Calculated properties

r2SCAN+rVV10 gives the band of the O-H stretch of weakly hydrogen-bonded OH bonded to two Zn (one mode per cell) at the reacting site after the step O-H* + O-AlCl2* → (O)2AlCl* + HCl (earlier: AlCl3 monomer binds at O-H and loses Cl as HCl) on InGaZnO4 (amorphous, surface OH: 6.9 nm⁻²) (1.2 nm² cell) (remark: such values missed their lab check in r2SCAN+rVV10; one small patch, and a learned potential made the glass; other bonds also changed, which the equation doesn't show; the product may have lower forms; rough for a hydrogen-bonded group) an anharmonic wavenumber (Morse estimate) of 3433 cm-1.
r2SCAN+rVV10 gives the band of the O-H stretch of hydrogen-bonded OH bonded to Si (the higher in wavenumber of 2 such; one mode per cell) at the reacting site after the step O-H* + SiMe3(NMe2) → O-SiMe3* + HNMe2 on α-quartz SiO2(0001) with a geminal silanol density of 9.7 nm⁻² (1.4 nm² cell) (remark: such values missed their lab check in r2SCAN+rVV10; the product may have lower forms; rough for a hydrogen-bonded group) an anharmonic wavenumber (Morse estimate) of 3271 cm-1.
r2SCAN+rVV10 gives the band of the N-H stretch of hydrogen-bonded NH2 bonded to Hf and Si (the higher in wavenumber of 2 such; one mode per cell) at the reacting site after the step N-HfCl(NH2)2* + NH3 → N-Hf(NH2)3* + HCl (earlier: HfCl4 binds at N-H and loses Cl as HCl, then NH3 replaces the grafted group's Cl with NH2, releasing HCl (twice)) on β-Si3N4(0001) with 6.0 NH2 and 6.0 NH per nm² (1.5 nm² cell) (remark: such values missed their lab check in r2SCAN+rVV10; the product may have lower forms; rough for a hydrogen-bonded group) an anharmonic wavenumber (Morse estimate) of 3200 cm-1.